According to HSE06 on r2SCAN geometries, a Ga atom (neighbours O at 1.86, 1.87, 1.92, 1.92 and 2.23 Å; nearest metal Ga at 2.99 Å; 4.56 Å from the defect) at an O vacancy (charge +1; the missing O was bonded to 3 Ga; nearest metals Ga at 1.9 Å, Ga at 2.2 Å, Ga at 2.3 Å, Ga at 3.3 Å and Ga at 3.4 Å) in amorphous Ga$_{2}$O$_{3}$ (remark: a learned potential made the glass; this form is never the stable one in HSE06) has a local s spin magnetization inside the PAW sphere of 0.001 electrons, a p-projected spin density integrated over the atomic PAW sphere of 0.000 electrons and a n$_{d}$↑ − n$_{d}$↓ in the atom's PAW sphere of 0.000 electrons.
According to HSE06 on r2SCAN geometries, a Zn atom (neighbours O at 1.93, 1.93 and 1.99 Å; nearest metal Zn at 2.53 Å; 2.21 Å from the defect) at an O vacancy (charge +1; the missing O was bonded to 5 Zn; nearest metals Zn at 2.2 Å, Zn at 2.2 Å, Zn at 2.3 Å, Zn at 2.4 Å and Zn at 2.7 Å) in amorphous Ga-Zn-O with Ga:Zn = 1:5 (remark: a learned potential made the glass; it may ionize in a larger cell; this form is never the stable one in HSE06) has a local s spin magnetization inside the PAW sphere of 0.033 electrons, a p-projected spin density integrated over the atomic PAW sphere of 0.038 electrons and a n$_{d}$↑ − n$_{d}$↓ in the atom's PAW sphere of 0.017 electrons.